According to r2SCAN, PtCu<sub>2</sub>Sn<sub>8</sub> in C2/m has a ratio of absorption cross-section to particle volume for a small sphere suspended in water at wavelengths of 400 to 700 nm of 12 μm²/μm³ and a ratio of absorption cross-section to particle volume for a small sphere suspended in water at wavelengths of 700 to 1350 nm of 3.0 μm²/μm³.
At the r2SCAN level, Rh2IrIn4 in R-3m shows a ratio of absorption cross-section to particle volume for a small sphere suspended in water at wavelengths of 400 to 700 nm of 22 μm²/μm³ and a ratio of absorption cross-section to particle volume for a small sphere suspended in water at wavelengths of 700 to 1350 nm of 6.6 μm²/μm³.
According to r2SCAN+rVV10, ZnAlSn<sub>2</sub>As<sub>4</sub> in I-42m has a ratio of absorption cross-section to particle volume for a small sphere suspended in water at wavelengths of 400 to 700 nm of 6.0 μm²/μm³ and a ratio of absorption cross-section to particle volume for a small sphere suspended in water at wavelengths of 700 to 1350 nm of 11 μm²/μm³.
At the r2SCAN level, PdGaSn3 in C2/m shows a ratio of absorption cross-section to particle volume for a small sphere suspended in water at wavelengths of 400 to 700 nm of 8.6 μm²/μm³ and a ratio of absorption cross-section to particle volume for a small sphere suspended in water at wavelengths of 700 to 1350 nm of 2.5 μm²/μm³.
According to r2SCAN, Y<sub>2</sub>Zn<sub>3</sub>Sn<sub>3</sub> in Pmmm has a ratio of absorption cross-section to particle volume for a small sphere suspended in water at wavelengths of 400 to 700 nm of 13 μm²/μm³ and a ratio of absorption cross-section to particle volume for a small sphere suspended in water at wavelengths of 700 to 1350 nm of 3.9 μm²/μm³.
According to r2SCAN, HfTi<sub>2</sub>C<sub>3</sub> in P-3m1 has a ratio of absorption cross-section to particle volume for a small sphere suspended in water at wavelengths of 400 to 700 nm of 13 μm²/μm³ and a ratio of absorption cross-section to particle volume for a small sphere suspended in water at wavelengths of 700 to 1350 nm of 6.2 μm²/μm³.
According to r2SCAN, Sr<sub>2</sub>PdAgP<sub>2</sub> in P-6m2 has a ratio of absorption cross-section to particle volume for a small sphere suspended in water at wavelengths of 400 to 700 nm of 14 μm²/μm³ and a ratio of absorption cross-section to particle volume for a small sphere suspended in water at wavelengths of 700 to 1350 nm of 13 μm²/μm³.
At the r2SCAN level, Sr2Ga3Al5 in P-4m2 shows a ratio of absorption cross-section to particle volume for a small sphere suspended in water at wavelengths of 400 to 700 nm of 9.4 μm²/μm³ and a ratio of absorption cross-section to particle volume for a small sphere suspended in water at wavelengths of 700 to 1350 nm of 4.7 μm²/μm³.